Computed values

When the (100) surface of Mg2ScCu in I4/mmm (d_slab = 4.5 Å) is calculated with PET-OMat-S (machine-learned potential), the surface energy σ is 1.0 J/m². We ran PET-OMAD-S (machine-learned potential) on the (110) surface of VPt4 in I4/m (d_slab = 4.3 Å) and found that its surface energy σ is 2.5 J/m². We ran optB88-vdW on the (010) surface of Ti3Se4 in C2/m (d_slab = 3.5 Å) (remark: doubtful: it includes the strain energy of another functional's geometry) and found that its surface energy σ is 0.6 J/m². When the (100) surface of TiGeO4 in C2/m (d_slab = 4.7 Å) is calculated with rigid-ion Morse (force field) (remark: doubtful), the surface energy σ is 1.4 J/m². When the (110) surface of LiPdH in P4/mmm (d_slab = 9.7 Å) is calculated with r2SCAN+SOC (remark: doubtful: it includes the strain energy of another functional's geometry), the surface energy σ is 1.0 J/m². We ran DFT (r2SCAN) on the (11-20) surface of TiVC in R3m (7.5 Å film) and found that its surface energy σ is 3.1 J/m². We ran DFT (r2SCAN) on the (100) surface of CaInO2Cl in C2/m (21.6 Å film) and found that its surface energy σ is 0.8 J/m². When the (001) surface of MoCo8 in I4/mmm (7.0 Å film) is calculated with rev-vdW-DF2 (remark: doubtful: it includes the strain energy of another functional's geometry), the surface energy σ is 3.0 J/m². When the (11-20) surface of KBaSb in P63/mmc (d_slab = 11.9 Å) is calculated with PET-OMat-S (machine-learned potential), the surface energy σ is 0.3 J/m². When the (11-20) surface of Ta2Nb2CN3 in P-3m1 (d_slab = 6.1 Å) is calculated with DFT (r2SCAN), the surface energy σ is 2.5 J/m². When the (110) surface of Pd5CuIn4 in P4/mmm (d_slab = 4.5 Å) is calculated with hybrid DFT (HSE06) (remark: doubtful: it includes the strain energy of another functional's geometry), the surface energy σ is 0.9 J/m². When the (110) surface of PdCuZnAl in F-43m (d_slab = 10.6 Å) is calculated with DFT-PBEsol, the surface energy σ is 1.4 J/m². When the (100) surface of orthorhombic LaTiO3 in Pnma (11.2 Å film) is calculated with DFT-PBEsol, the surface energy σ is 1.2 J/m². When the (110) surface of TiAu3Zn2 in P4/mmm (4.3 Å film) is calculated with DFT (r2SCAN), the surface energy σ is 1.1 J/m². When the (110) surface of PdAuIn2 in P4/mmm (d_slab = 4.7 Å) is calculated with BEEF-vdW (remark: doubtful: it includes the strain energy of another functional's geometry), the surface energy σ is 0.4 J/m². When the (110) surface of NbW2Mo in Fm-3m (d_slab = 6.7 Å) is calculated with HSEsol+SOC (remark: doubtful: it includes the strain energy of another functional's geometry), the surface energy σ is 3.7 J/m². When the (11-20) surface of BaLa2Co in P-3m1 (d_slab = 10.1 Å) is calculated with hybrid DFT (HSE06) (remark: doubtful: it includes the strain energy of another functional's geometry), the surface energy σ is 0.7 J/m². When the (001) surface of silver(I) sulfite (Ag2SO3) in P21/c (d_slab = 9.4 Å) is calculated with hybrid DFT (HSE06), the surface energy σ is 0.2 J/m². When the (010) surface of CN in Pnnm (d_slab = 10.6 Å) is calculated with DFT (LDA) (remark: doubtful: it includes the strain energy of another functional's geometry), the surface energy σ is 2.3 J/m². We ran rev-vdW-DF2 on the (110) surface of LaY4Al5 in P4/mmm (10.2 Å film) (remark: doubtful: it includes the strain energy of another functional's geometry) and found that its surface energy σ is 1.2 J/m². We ran hybrid DFT (HSE06) on the (100) surface of YFe4Ge2 in P42/mnm (d_slab = 10.7 Å) (remark: doubtful: it includes the strain energy of another functional's geometry) and found that its surface energy σ is 1.8 J/m². When the (110) surface of Ba3CaMg2 in P4/mmm (d_slab = 9.0 Å) is calculated with hybrid DFT (HSE06) (remark: doubtful: it includes the strain energy of another functional's geometry), the surface energy σ is 0.4 J/m². We ran DFT (r2SCAN) on the (10-10) surface of La3RhPt2In3 in P-62m (d_slab = 19.9 Å) and found that its surface energy σ is 1.1 J/m². We ran DFT-PBEsol on the (11-20) surface of BaPdP in P63/mmc (6.2 Å film) and found that its surface energy σ is 0.9 J/m².